First-principles data

With HSE06, we obtain for monoclinic Zn2Al2S5 (P21, #4) a calculated energy band gap of 4.2 eV.
With evGW0, we obtain for monoclinic BiScO4 (P2/c, #13) a calculated energy band gap of 2.9 eV.